Calculated properties

## MgHf2Pt2 [Immm]
HSE06 results
electronic density of states near the Fermi level (within about 0.2 eV): 0.385 states/eV per atom

## tetragonal Al5Ru [P4/mmm, #123]
MACE-MPA-0 (machine-learned potential) results
lowest zone-center optical phonon frequency (negative if imaginary): 71.59 1/cm

## cubic AgMoFr2Br6 [Fm-3m, #225]
HSE06 results
computed band gap: 2.09 eV

## trigonal GaInSc2N4 [P3m1, #156]
r2SCAN results
lattice parameter a: 3.464 angstrom
c: 10.77 angstrom
density: 4.903 g/cm³
average nearest-neighbor distance ⟨d_NN⟩: 2.055 angstrom
shortest In–neighbor distance in the first coordination shell: 2.131 angstrom
longest center-to-vertex distance in the In coordination polyhedron: 2.211 angstrom

## monoclinic RbSiH2 [C2, #5], (100) in-plane biaxial strain of +2%
r2SCAN results
unit-cell edge length b: 5.585 angstrom
c: 8.146 angstrom
density: 1.937 g/cm³
average nearest-neighbor distance ⟨d_NN⟩: 1.885 angstrom
shortest Si–neighbor distance in the first coordination shell: 1.537 angstrom
longest center-to-vertex distance in the Si coordination polyhedron: 1.543 angstrom

## Ag2CdI4 [I-42m], -1.2% biaxial strain in the (100) plane
PBEsol results
static dielectric constant ε_0: 6.9

## orthorhombic ZnRhRuZr [Pmmm, #47]
HSE06 results
computed band gap: 0.00 eV

## trigonal bismuth oxysulfide [P-3m1, #164], (0001) in-plane biaxial strain of +1%
SOGGA11 results
remark: without LO-TO splitting
highest optical phonon frequency at Γ: 380 1/cm

## tetragonal GaZn2NaO4 [I-42m, #121]
r2SCAN results
cell volume per atom: 12.2 A^3/atom

## tetragonal MnRb2Cl4Br2 [I4/mmm, #139]
PBEsol+U results
cell volume per atom: 27.7 A^3/atom

## triclinic BiInRb2BrCl5 [P1, #1]
HSE06 results
density: 3.362 g/cm³
average nearest-neighbor distance ⟨d_NN⟩: 2.889 angstrom
lattice parameter a: 8.086 angstrom
unit-cell edge length b: 7.890 angstrom
c: 8.131 angstrom
average distance from Cl to the nearest atom: 2.720 angstrom

## orthorhombic Pd2Nb [Immm, #71]
PBEsol results
electronic density of states near the Fermi level (within about 0.2 eV): 0.610 states/eV per atom
Fermi velocity averaged over the Fermi surface: 5.574 10⁵ m/s
ħω_p (directional average): 6.052 eV
orientationally averaged ρλ figure of merit: 8.168 10⁻¹⁶ Ω m²

## tetragonal SnGa2HgAs4 [I-42m, #121]
r²SCAN0 results
computed smallest valence-to-conduction band gap at the same k-point: 0.892 eV

## tetragonal YLaP2 [P4/mmm, #123]
LDA results
electronic density of states near the Fermi level (within about 0.4 eV): 0.171 states/eV per atom
formation energy referenced to the Fm-3m phases of LaP and YP: 51.65 meV atom⁻¹

## wolframite-type scandium tantalate, under uniaxial strain of +1% in the [100] direction
HSE06 results
computed band gap: 5.77 eV

## trigonal VSn2S3Se3 [P3m1, #156], external pressure of 1 GPa
rVV10 results
remark: without LO-TO splitting
highest optical phonon frequency at Γ: 322 1/cm

## monoclinic HfBaAs2O8 [C2/m, #12]
HLE17 results
remark: doubtful
electron effective mass: 1.00 m_0

## triclinic In2YCsI4Br2 [P1, #1]
PBEsol results
lowest zone-center optical phonon frequency (negative if imaginary): 24.44 1/cm
average ε_∞: 4.454
directionally averaged long-wavelength refractive index: 2.111

## tetragonal B5N2P2As [I-4m2, #119]
TASK results
electron effective mass: 0.26 m_0

## tetragonal HfTa2C2Si [I4mm, #107]
r2SCAN results
lowest zone-center optical phonon frequency (negative if imaginary): 85.74 1/cm

## zinc telluride, sheared by +2.25% between the [001] and [110] axes
PET-MAD-S 1.6+D3(BJ) (machine-learned potential) results
energy relative to the unstrained structure: 1.453 meV atom⁻¹
τ: 0.742 GPa

## hexagonal SnGe [P-6m2, #187], under uniaxial strain of -1.5% in the [0001] direction
r2SCAN results
electronic density of states near the Fermi level (within about 0.2 eV): 0.033 states/eV per atom
energy relative to the unstrained structure: 2.494 meV atom⁻¹
uniaxial tensile stress (negative in compression): -1.852 GPa

## orthorhombic Na6K3As2P [Immm, #71], (010) in-plane biaxial strain of -1.5%
PBEsol results
computed smallest valence-to-conduction band gap at the same k-point: 0.717 eV

## monoclinic Li2KCsO2 [Cm, #8]
r2SCAN results
remark: without LO-TO splitting
highest optical phonon frequency at Γ: 672 1/cm